Calculated properties

| Formula | Symmetry | Theory | Volume [Å³/atom] |
|---|---|---|---|
| Ta2TiC3 | I4/mmm | PET-OMAD-S (machine-learned potential) | 10.6 |